First-principles data

Crystal  Symmetry  System  Method  Remark  Result
SnPbSe2Te  R3m  neutral vacancy on the Te sublattice (VTe), 35-atom host supercell, chemical potentials taken from the elemental phases  rVV10  -  E_form 0.58 eV
VLiCs2S4  Fddd  (100) slab, 7.3-Å-thick slab  HSEsol  doubtful: the gap is so narrow that the bands may be crossed or inverted  calculated smallest direct gap 0.137 eV